Computed values

r²SCAN+U gives ScCu2NaF8 in P4/mcc, tetragonal a ρ of 4.22 g cm⁻³ and an energy above the convex hull of competing phases of 3 meV/atom.
r²SCAN+rVV10 predicts that Ga2FeTe5 in R-3m, rhombohedral has a ρ of 6.60 g cm⁻³, an energy above the convex hull of competing phases of 136 meV/atom, an atomisation energy per atom of 3.08 eV/atom and a density of states at the Fermi level of 0.36 per eV per atom.
r2SCAN gives K2BaBi3MnFe5O15 in P-1 a ρ of 5.77 g cm⁻³, an energy above the convex hull of competing phases of 26 meV/atom and an atomisation energy per atom of 4.70 eV/atom.
r²SCAN+rVV10 predicts that GeV3OS4 in Pm, monoclinic has a ρ of 4.11 g cm⁻³, an energy above the convex hull of competing phases of 119 meV/atom, an atomisation energy per atom of 5.02 eV/atom and a density of states at the Fermi level of 0.12 per eV per atom.
r²SCAN+U predicts that InMnF3 in P213, cubic has a ρ of 4.66 g cm⁻³ and an energy above the convex hull of competing phases of 88 meV/atom.
r2SCAN predicts that Al2ScN3 in Amm2, orthorhombic has a ρ of 3.61 g cm⁻³, an energy above the convex hull of competing phases of 45 meV/atom and an atomisation energy per atom of 6.03 eV/atom.
r²SCAN+rVV10 gives CuTl2NaSiTe4 in Ima2, orthorhombic a ρ of 6.14 g cm⁻³, an energy above the convex hull of competing phases of 49 meV/atom and an atomisation energy per atom of 3.09 eV/atom.
r2SCAN gives Al2RhFe in Fm-3m, cubic (spin-paired calculation) a ρ of 7.12 g cm⁻³, an atomisation energy per atom of 4.95 eV/atom and a density of states at the Fermi level of 0.389 per eV per atom.